Calculated properties

Ga2SeS, point defect Ga(Se)[0] in a sheet, 32-atom supercell, referenced to the pure elements
functional: MACE-MPA-0 (machine-learned potential)
formation energy: 2.55 eV

(010) tantalum pentoxide surface [Cmmm, orthorhombic], t_film = 19.7 Å
functional: HSE06@PBE
theoretical band gap: 2.95 eV
experiment: bulk Ta2O5 (phase not stated): band gap = 4.2 eV (300 K)